Computed values

wurtzite GaN with Sc on 50% of the cation sites, with the dopants filling adjacent basal planes in turn (stress-free, Ga24Sc24N48 cell) was studied in r²SCAN+rVV10, where its effective coordination number of Sc equals 4.0, its mean bond length of Sc equals 2.059 Å, its effective coordination number of Ga equals 4.0, its mean bond length of Ga equals 1.990 Å, its effective coordination number of N equals 4.0 and its mean bond length of N equals 2.023 Å.
Within r²SCAN, slip by 1/2[1-10] on (111) in InSb in F-43m (in the glide set) (remark: not checked against measurements) is found to have a unstable stacking fault energy (relaxed only along the normal) of 2246 mJ/m², a fraction of the slip at the energy's maximum (relaxed only along the normal) of 0.5 and a greatest restoring stress (relaxed only along the normal) of 19.80 GPa.
Within LDA, La–Y co-doped polar o-phase HfO₂ (Pca2_1) with La on 6.25% and Y on 6.25% of cation sites, compensated by vacancies on 3.12% of O sites (stress-free, Hf₂₈La₂Y₂O₆₂ SQS supercell, one configuration) (remark: not checked against measurements) is found to have a Hill bulk modulus of 225 GPa and a Hill shear modulus of 86 GPa.
Within r²SCAN on HSE06 geometries, a tin dopant on a zirconium site in m-O₂Zr (charge +1, spin 1/2, about C1 symmetry, nucleus: O with 1 Sn at 2.03 Å and 2 Zr at 2.06 to 2.17 Å, 2.75 Å from the atom with the most spin) (remark: in a test radical the isotropic part was over 25% off the all-electron value) is found to have an isotropic ¹⁷O hyperfine coupling a of -4.33 MHz and an axial ¹⁷O hyperfine coupling b (A∥ = a + 2b) of -6.07 MHz.
Within CCSD(T)//ωB97X-D3(BJ), the gas-phase dissociative ionization e⁻ + TaBr4 → TaBr3 + Br⁺ + 2 e⁻ (remark: not checked against measurements; a ground state's spin is unsure) is found to have a thermochemical threshold energy at 0 K of 15.45 eV.
a dangling bond on an N atom bonded to two Si and one Ga, near Si₃N₄/polar-GaN interfaces (1.3 Å into the amorphous Si3N4 from interface 1, the Ga face, (0001), of GaN against Si3N4, total charge 0, reaction: N-H + H′2 → N-H′ + HH′) was studied in r²SCAN+rVV10 (remark: one path at one site in one model; an end point may not be fully relaxed; more than one step, with one saddle converged; the path dips below its end; not checked against measurements), where its reverse barrier equals 1.17 eV.
Within GGA-PBEsol, the twin boundary on (21-32) in hcp Hf (remark: the same calculation in r2SCAN missed its lab check; may depend on the cell's size; the boundary is a wide layer) is found to have a grain boundary energy of 0.925 J/m².
Within rev-vdW-DF2//r²SCAN+rVV10, the reaction Al* + MoF6(g) → [1 Mo in Al's place, with 3 F adsorbed]* + AlF3(g) at a top Al atom (originally bonded to 3 O) on clean surface of amorphous Al₂O₃ (periodic surface cell, 1.11 nm² in area) (remark: not checked against measurements; one patch of a glass that a learned potential made) is found to have a reaction energy of the conversion of -3.47 eV.
Oxygen in an interstitial position in PdSi in Pnma was studied in LAK + defect scattering theory (remark: not checked against measurements), where its residual resistivity in the dilute limit (averaged over directions) equals 24.0 μΩ cm per at.%.
The reaction Ru(tmm)(CO)3 → Ru(CO)3* + tmm* (Ru(tmm)(CO)3 = tricarbonyl(trimethylenemethane)ruthenium) at a full inhibitor layer of hexanethiol (bound by HexSH → C6H13S* + ½ H2; 6.1 per nm²) on clean Cu(111) (cell footprint 1.48 nm², gas pressure set to 10 Pa) was studied in transition-state theory on r²SCAN+rVV10 (remark: not checked against measurements; from a constrained structure, not a true saddle; the inhibitors move aside, over an unknown barrier; with estimated vibrations), where its Arrhenius activation energy of the reaction from the adsorbed state (250 °C) equals 7.82 eV, its log10 of the prefactor of the reaction from the adsorbed state in s⁻¹ (250 °C) equals 13.3, its log10 of the rate constant of the reaction from the adsorbed state in s⁻¹ (250 °C) equals -62.1 and its log10 of the reaction probability per collision (250 °C) equals -77.7.
Within r²SCAN+rVV10, Ba-doped polar orthorhombic HfO₂ (Pca2₁) with Ba on 3.12% of cation sites and charge-compensating vacancies on 1.56% of O sites ((111) film, -1% biaxial strain, one Hf₃₁BaO₆₃ SQS) is found to have a density of 10.502 g/cm³ and an effective polar phonon frequency of 312 cm-1.
Within ωB97M-V/SMD//B3LYP-D4, the aqueous reaction H3PO4 + [Si(OH)3(OAl(OH)3)]⁻ → Si(OH)3(OP(O)(OH)2) + [Al(OH)4]⁻ (undissociated solutes at 1 mol L⁻¹ in pure water, no explicit solvent molecules) (remark: checked against only a few measurements) is found to have a Gibbs energy of reaction at 25 °C of 31.3 kJ/mol and an electronic energy of reaction of 35.7 kJ/mol.
Within DD-PBE0, one N atom replacing one O atom in amorphous Ga-Zn oxide (Ga:Zn atomic ratio 5:1) (O position with first-shell Ga at 1.81, 1.84 Å and Zn at 2.08 Å in the undefected host, E_F at the CB minimum, (1/2)N₂ and (1/2)O₂ as energy references) (remark: a learned potential made the glass; not checked against measurements, and a related check on crystals missed; a single hole may be bound too weakly; one site in one model) is found to have a formation energy (charge 0) of 4.72 eV.
Within rev-vdW-DF2, the reaction Ir(EtCp)(cod)* + H* → Ir(cod)* + EtCpH* on Al/Ir-terminated IrAl(110) (EtCpH: 1-ethylcyclopentadiene, cod: 1,5-cyclooctadiene) (remark: this method puts whole depositions too far uphill) is found to have a reaction energy (each species adsorbed separately) of -2.03 eV.
An O atom (neighbours Zn at 1.92 Å (which has 4 O), In at 2.23 Å (6 O), In at 2.24 Å (5 O), In at 2.38 Å (6 O)) in amorphous In-Zn-O with In:Zn = 1:3 (defect-free, melt-quenched sample 2) was studied in HSE06 ΔSCF on r²SCAN geometries (remark: not checked against measurements; a learned potential made the glass), where its core-level O 1s binding-energy shift (relative to its element's mean in the defect-free film) equals -0.06 eV.
Randomly distributed Co vacancies in AlCo in Pm-3m (Co-site fraction 6%, overall site fraction 2.8/100) was studied in LDA on PBEsol geometries, where its density of states at the Fermi level equals 0.35 states/(eV atom).
Within r²SCAN, Te diffusion along the Σ5(210)[001] STGB in fcc Ag (remark: this method missed its lab check; may depend on the cell's width) is found to have a migration barrier of the pair of substitutional Te and a vacancy on Ag sites (along [001]) of 0.48 eV.
Within HSE06-D3(BJ)//r²SCAN+rVV10, the reaction SiCl4 → SiCl3* + Cl* on amorphous Si₂N₂O functionalized with NH₂ at 1.7/nm², OH at 3.4/nm² and NH at 3.4/nm² (1.18 nm² of surface per supercell) (remark: not checked against measurements; its edge-sharing tetrahedra may be unusually reactive; one patch of a glass that a learned potential made; the slab has a lower form) is found to have a reaction energy (from the separated reactants to the adsorbed products) of -1.49 eV.
Within r²SCAN ΔSCF on r²SCAN+rVV10 geometries, an I atom (bonded to Hf; one of 4 alike) of intact adsorbed HfI4 on OH- and H-passivated Si(100)-2×1 (one of each per dimer, OH lining one side of the row and H the other) (surface coverage 0.85 nm⁻²) (remark: not checked against measurements) is found to have a core-level I 3d5/2 binding-energy shift (relative to I bonded to Hf in gaseous HfI4) of -2.22 eV, an initial-state part of the I 3d5/2 shift (relative to I bonded to Hf in gaseous HfI4) of -1.10 eV and a final-state (screening) part of the I 3d5/2 shift (relative to I bonded to Hf in gaseous HfI4) of -1.12 eV.
Within GGA-PBEsol, L12 NbRh₃ (r2SCAN-relaxed structure) is found to have a ballistic conductance per area (across the (001) plane) of 0.822 ×10¹⁵ S/m², a ballistic conductance per area (across the (110) plane) of 0.793 ×10¹⁵ S/m² and a ballistic conductance per area (across the (111) plane) of 0.801 ×10¹⁵ S/m².
Within HSE, oxygen vacancy with incorporated nitrogen near the interface between amorphous HfO₂ and the amorphous InGaZn₄O₇ beneath it (within non-crystalline InGaZn₄O₇, 2.7 Å from interface no. 1) (remark: one site in one model) is found to have a net spin moment (charge state +2) of 1 μB, a length of the N atom's shortest bond, to O (charge state +2) of 1.358 Å, an intrinsic atomic orbital (IAO) charge of the N atom (charge state +2) of -0.70 e and a largest Hirshfeld spin of one atom, on N (charge state +2) of 0.65 μB.
Within r²SCAN + Boltzmann transport with a constant mean free path, L12 Al₃Zr in Pm-3m (r2SCAN-relaxed structure) (remark: this method missed its lab check) is found to have an ordinary weak-field Hall coefficient at 295 K (negative if electron-like) of -2.42 ×10⁻¹⁰ m³/C.
Diffusion of interstitial argon in Rh in Fm-3m (Ar partial pressure 1 bar, ideal dilute solution model, compounds not considered) was studied in r²SCAN+rVV10 + harmonic transition-state theory on rescaled r²SCAN geometries and vibrations (remark: not checked against measurements; the small cell strains the interstitial, raising its energy; the small cell strains the saddle, raising its energy), where its log10 of the permeability in atoms/(m s) (100 °C) equals -162.2, its log10 of the permeability in atoms/(m s) (400 °C) equals -83.1 and its log10 of the permeability in atoms/(m s) (800 °C) equals -46.3.
an adlayer of CH2CHCH2 on Mo(110) (1.12 nm² cell) was studied in rev-vdW-DF2, where its work function (3.6 per nm²) equals 3.48 eV, its mean Bader charge per adsorbate (3.6 per nm²) equals -0.94 e, its work function (4.5 per nm²) equals 3.63 eV, its mean Bader charge per adsorbate (4.5 per nm²) equals -0.84 e, its work function (5.3 per nm²) equals 3.69 eV and its mean Bader charge per adsorbate (5.3 per nm²) equals -0.84 e.